compound; space group; theory; result
C14H18N2Ni2O14; #2; r2SCAN+U+rVV10; "EFG tensor eigenvalue V_zz for N -7.85 ×10²¹ V/m²; asymmetry parameter η of the N EFG tensor 0.42; N NQCC (absolute value) 3.88 MHz; N NQR frequency ν_NQR (highest line) 3.32 MHz; EFG tensor eigenvalue V_zz for Ni -3.79 ×10²¹ V/m²; asymmetry parameter η of the Ni EFG tensor 0.09"
GaPt6Ni5; #71; DFT (r2SCAN); "EFG tensor eigenvalue V_zz for Ga -2.34 ×10²¹ V/m²; asymmetry parameter η of the Ga EFG tensor 0.29; Ga NQCC (absolute value) 9.69 MHz; Ga NQR frequency ν_NQR (highest line) 4.91 MHz"